DFT results

## Ta₂Mo₂CN₃ (P3m1), uniaxial strain ∥ [0001]: +1%
DFT (r2SCAN) results
density of states within about 0.2 eV of the Fermi energy: 0.314 states/eV per atom
total energy per atom referenced to zero strain: 2.214 meV/atom
uniaxial stress (+ tensile, − compressive): 6.915 GPa

## AgNi₃Cu₃Al (R3m)
rev-vdW-DF2 results
density of states within about 0.2 eV of the Fermi energy: 0.548 states/eV per atom